{"formula": "SiO2(101) (α-cristobalite, 4.9 single silanols/nm²)", "case": "band of the Si-O stretch of OH bonded to Si (mixed with the bend of OH bonded to Si; motion of the slab's own bonds; 8 modes per cell) at the reacting site before the step In-O-H* + HfCl4 → In-O-HfCl3* + HCl (earlier: InMe3 binds at O-H and loses Me as CH4, then H2O replaces the grafted group's Me with OH, releasing CH4 (twice)), cell area 1.6 nm²", "xc": "r²SCAN+rVV10", "remark": "such values missed their lab check in r2SCAN+rVV10", "harmonic wavenumber (intensity-weighted mean) [cm-1]": 940, "harmonic wavenumber with D in place of H [cm-1]": 891}